Calculated properties

compound; symmetry; case; method; remark; result
gas-phase formation of In(CH3)2Br and BBr2CH3 from In(CH3)3 and BBr3 via ligand exchange; -; -; PBE0-D3(BJ)//ωB97X-D3(BJ); not checked against measurements; ΔH_rxn at 298 K -132.3 kJ/mol
elementary step Al(CH3CH(CH2)CH3)3(ads) → Al(CH3CH(CH2)CH3)2(ads) + CH3CH(CH2)CH3(ads) on I-precovered Al3Sc(111) (mixed Al–Sc termination, 5.4 I nm⁻²); -; in-plane cell area 2.03 nm²; harmonic transition-state theory on optB88-vdW//rev-vdW-DF2; "the same calculation in rev-vdW-DF2 missed its lab check on clean surfaces' barriers; the saddle has no imaginary mode on a rigid slab; any barrier to entering the layer is left out; may be too fast, as any rise to the separated fragments isn't counted"; log10(reaction probability per collision from the gas) at 300 °C, site blocking by the layer ignored -6.5
InGaZnO4 in the amorphous phase; -; "In atom (neighbours O at 2.10, 2.16, 2.21 and 2.24 Å; H at 2.16 Å; nearest metal Zn at 2.79 Å; 1.94 Å from the defect) with the most spin in its sphere at an O vacancy holding one H (charge 0; as H on metal; the missing O was bonded to 3 In and 1 Zn; nearest metals Zn at 1.8 Å, In at 1.9 Å, In at 2.3 Å, In at 2.3 Å and Ga at 3.5 Å)"; HSE06 on r2SCAN geometries; "not checked against measurements; a learned potential made the glass; it may ionize in a larger cell; this method's Ga and In couplings were 30 to 70% too small in two measured radicals; the isotropic part lacks core polarization; this form is never the stable one in HSE06"; "¹¹⁵In isotropic hyperfine coupling constant 4511 MHz; ¹¹⁵In A-tensor principal value (smallest by absolute value) 4431 MHz; intermediate-magnitude principal value of the ¹¹⁵In hyperfine tensor 4433 MHz; ¹¹⁵In hyperfine coupling tensor principal component (largest in magnitude) 4669 MHz"
amorphous In-Ga oxide (In:Ga = 1:2); -; defect-free, quenched sample 3; r2SCAN ΔSCF; "such values missed their lab check; a learned potential made the glass"; "shift in the average binding-energy separation (O 1s minus In 3d) with respect to crystalline In2O3 0.24 eV; shift in mean XPS binding energy difference (O 1s − Ga 2p), referenced to crystalline β-phase Ga2O3 -0.30 eV"
gas-phase formation of ScH2Cl and BH2Cl from ScHCl2 and BH3 via ligand exchange; -; -; collision-limit rate theory on PBE0-D3(BJ)//ωB97X-D3(BJ); "not checked against measurements; no saddle was found, and the real rate may be far lower; the pair may be trapped as a complex"; "log10 of an upper limit on the rate constant (cm³ molecule⁻¹ s⁻¹) at 100 °C in the high-pressure limit -26.4; log10 of an upper limit on the rate constant (cm³ molecule⁻¹ s⁻¹) at 200 °C in the high-pressure limit -22.6; log10 of an upper limit on the rate constant (cm³ molecule⁻¹ s⁻¹) at 300 °C in the high-pressure limit -20.1; log10 of an upper limit on the rate constant (cm³ molecule⁻¹ s⁻¹) at 400 °C in the high-pressure limit -18.4"
saddle point for gas-phase formation of GeH3SiCl3 from SiHCl3 and GeH2 by insertion; -; singlet reaction channel; ωB97X-D3(BJ); -; "breaking Si–H bond length 1.65 Å; Mayer bond order of the scissile silicon–hydrogen bond 0.51; Si-Ge distance (forming bond) 2.43 Å; MBO(Si···Ge) for the bond being formed 0.77; Ge-H distance (forming bond) 1.78 Å; MBO(Ge···H) for the bond being formed 0.43"
the reaction CH3C(C)NH2* → CH3C(C)NH* + H* on Pt(111); -; -; optB88-vdW//rev-vdW-DF2; the same calculation in rev-vdW-DF2 missed its lab check; activation energy from the adsorbed reactant 1.06 eV
monoclinic HfO2; -; W_Hf–V_O pair, on the 3-fold Hf-coordinated O site (mean O–Hf 2.08 Å), magnetic moment 2 μB in the +2 charge state and 1 μB in the +1 state, metastable configuration for charges +2 and +1; HISS + one-dimensional multiphonon theory with HSE06 coupling; "from an extrapolated curve; other routes probably dominate; such values missed their lab check badly, and real capture can be far faster"; direct NMP electron capture cross section, 300 K, charge state +2 1.4e-20 cm²
an extra Sc atom in hydrogenated amorphous silicon nitride (SiN:H) with 20% H; -; charge +1, mean over cells; r²SCAN; "not checked against measurements; the glass is a bond-switching model; a lower path may be missing; the guest binds to a flaw of the glass in some cells"; barrier for 10 Å migration out of its deepest site 3.77 eV
molybdenum silicide MoSi2; #139; vacancy-assisted Co migration, replacing silicon, with a silicon-site vacancy as its partner; RPBE on r2SCAN geometries; "not checked against measurements; may not be converged with the cell's size"; impurity–vacancy binding energy (positive if attractive) -0.02 eV
amorphous In-Ga-Zn oxide (In:Ga:Zn = 2:1:3); -; "O vacancy holding one H (charge 0; as H on metal; the missing O was bonded to 1 In and 2 Zn; nearest metals Zn at 1.9 Å, In at 2.2 Å, Zn at 2.2 Å, In at 2.8 Å and Zn at 3.1 Å)"; HSE06; "not checked against measurements; a learned potential made the glass; it may ionize in a larger cell"; energy above the average of the two neighbouring charge states (positive values indicate a form that is never stable) 1.17 eV
4H-SiC; -; defect pair of F incorporated on the C sublattice and vanadium incorporated on the Si sublattice, 4H polytype, charge +3, Cs symmetry, atom: the defect's F, with 3 Si as neighbours; r²SCAN; -; "largest wavenumber from the one-atom partial Hessian (rest of the lattice frozen) 309 cm⁻¹; Einstein wavenumber along the intermediate principal axis (all other atoms fixed) 231 cm⁻¹; single-atom vibrational frequency in the softest direction with all other atoms frozen 203 cm⁻¹"
β-Si3N4; -; Ag_i defect, charge 0, spin 1/2, about C3h symmetry, nucleus: N with 3 Si at 1.74 to 1.75 Å, 2.86 Å from the atom with the most spin, mean of 6 alike; HSE06; -; "isotropic hyperfine parameter A_iso of ¹⁴N 8.33 MHz; ¹⁴N anisotropic hyperfine constant b (A∥ = a + 2b) 1.22 MHz; C_Q(¹⁴N) -2.32 MHz; η 0.04; ∫(ρ↑ − ρ↓) dV over the atom's Voronoi cell 0.033 electrons; integrated s spin density inside the atomic PAW sphere 0.003 electrons"
the reaction CH3OH* → CH3O* + H* on Ru(0001) precovered with 1.3 dmbd per nm²; -; 1.59 nm² cell, dmbd: 2,3-dimethylbutadiene; harmonic transition-state theory on r2SCAN+rVV10//rev-vdW-DF2; "the same calculation in rev-vdW-DF2 missed its lab check on clean surfaces' barriers; any barrier to entering the layer is left out"; log10(reaction probability per collision from the gas) at 300 °C, site blocking by the layer ignored -0.6
bare hexagonal La2O3(0001); -; "Cl atom (in Cl2HSi; bonded to Si, and to La of the surface; one of 2 alike) of reacted SiHCl3 (split into Cl2HSi (on La and O) and Cl (on La)), coverage 0.83 per nm²"; PBEsol ΔSCF on r2SCAN+rVV10 geometries; "not checked against measurements; other products may be lower; a little less sure, as it converged slowly"; chemical shift ΔE_b of the chlorine 2p3/2 binding energy relative to chlorine bonded to silicon in SiHCl3 vapour -1.92 eV
cubic Y2O3; Ia-3; Ti on Y's site, charge +2, spin 1/2, on the Y site with 6 O at a mean 2.28 Å, about C1 symmetry, nucleus: O with 1 Ti at 1.96 Å and 3 Y at 2.39 to 2.53 Å, 2.94 Å from the atom with the most spin; r2SCAN on HSE06 geometries; in a test radical the isotropic part was over 25% off the all-electron value; "¹⁷O Fermi contact term -6.62 MHz; axial component of the ¹⁷O hyperfine tensor, (A∥ − A_iso)/2 -7.97 MHz"